With r²SCAN, we obtain for a neutral Ga interstitial in monoclinic Ga<sub>2</sub>Ba<sub>4</sub>O (space group P2<sub>1</sub>/m) (supercell of 28 atoms) a maximum change in position of a host atom of 1.621 angstrom. Calculations on a (100)-oriented tetragonal IrMg<sub>2</sub>Si<sub>2</sub> surface (space group P4/mbm) (15.5 Å thin film) with HSE12s+SOC yield a work function of 4.12 eV. Calculations on monoclinic In<sub>4</sub>Se<sub>3</sub>S (space group Pm) with HISS yield a theoretical energy gap of 1.67 eV. Calculations on Ir replacing As in luzonite (Cu<sub>3</sub>AsS<sub>4</sub>) (1 out of 4) with r²SCAN yield an a-axis length of 5.253 angstrom, a lattice parameter c of 10.44 angstrom, a mean dopant–neighbour distance over the 4 closest atoms of 2.243 angstrom and a change in average atomic volume of -0.559 %.